Simulation summary

According to r2SCAN, Ti3TaIn2 (P4/mmm) (P = 2.5 GPa) has a lowest optical-branch frequency at the BZ center (negative for an imaginary mode) of 98.36 cm⁻¹.